Within r²SCAN+rVV10//rev-vdW-DF2, the reaction Al(CH3)2Cl* → Al(CH3)Cl* + CH3* on Al/Ni-terminated NiAl(110) precovered with 3.2 CH2CHCH2 per nm² (0.94 nm² cell) (remark: the same calculation in rev-vdW-DF2 missed its lab check on clean surfaces' barriers; the barrier may be too high, as the path starts above the reactants' lowest state; the saddle has no imaginary mode on a rigid slab) is found to have an activation barrier from the adsorbed reactant of 0.69 eV, an energy of the transition state relative to the gas-phase reactant of -0.71 eV and an energy of the transition state less that on the clean surface, both relative to the gas of 0.31 eV. Within r²SCAN+rVV10//rev-vdW-DF2, N$_{2}$H$_{4}$* → 2 NH$_{2}$* on Cp-precovered Rh(211) (1.7 Cp/nm²) (in-plane cell area 1.78 nm²) (remark: the same calculation in rev-vdW-DF2 missed its lab check on clean surfaces' barriers; the search may have missed a lower arrangement of the layer; the slab's lower magnetic state isn't used) is found to have an activation barrier from the adsorbed reactant of 0.42 eV and a reverse activation barrier from the separately adsorbed products of 2.81 eV. Within RPBE//rev-vdW-DF2, the reaction Ir(Cp)* → Ir(cyclo[CCHCHCHCH])* + H* on Ir(100) is found to have an activation barrier from the adsorbed reactant of 1.86 eV. the reaction Al(CH3CH(CH2)CH3)3* → Al(CH3CH(CH2)CH3)2* + CH3CH(CH2)CH3* on Al-terminated θ-CuAl2(001) precovered with 5.5 I per nm² (in-plane cell area 1.83 nm²) was studied in rev-vdW-DF2 (remark: this method missed its lab check on clean surfaces' barriers; it may split as it lands; the surface itself rearranges; the layer rearranges into a higher form than its reference, and a lower one may exist; the search may have missed a lower arrangement of the layer; only an estimate, as no saddle converged), where its activation barrier from the adsorbed reactant equals 0.81 eV. the reaction cyclo[CH(SiI)CHCHCHCH]* → cyclo[CH(Si)CHCHCHCH]* + I* on Si-terminated C49-TiSi2(021) (axes a < c < b) was studied in RPBE//rev-vdW-DF2 (remark: the barrier may be too low, as DFT didn't follow the whole path), where its activation barrier from the adsorbed reactant equals 0.53 eV. Within optB88-vdW//rev-vdW-DF2, the reaction Ru(C6H6)(chd)* → Ru(chd)* + C6H6* on Al-terminated RuAl(100) precovered with 1.2 chd per nm² (1.61 nm² cell, chd: 1,3-cyclohexadiene) (remark: the same calculation in rev-vdW-DF2 missed its lab check on clean surfaces' barriers; DFT didn't follow the whole path) is found to have an activation barrier from the adsorbed reactant of 1.23 eV and an energy of the transition state relative to the gas-phase reactant of 0.28 eV. the reaction AlH(MeCp)* → Al(MeCp)* + H* on Al-terminated D023-ZrAl3(110) was studied in RPBE//rev-vdW-DF2, where its activation barrier from the adsorbed reactant equals 0.09 eV. the reaction Al(N(CH3)2)2(hfac)* → Al(N(CH3)2)2* + hfac* on Al/Cu-terminated η2-CuAl(001) (axes b < c < a) (hfac: hexafluoroacetylacetonate) was studied in RPBE//rev-vdW-DF2 (remark: the barrier may be too low, as DFT didn't follow the whole path), where its activation barrier from the adsorbed reactant equals 0.75 eV and its energy of the transition state relative to the gas-phase reactant equals -0.41 eV.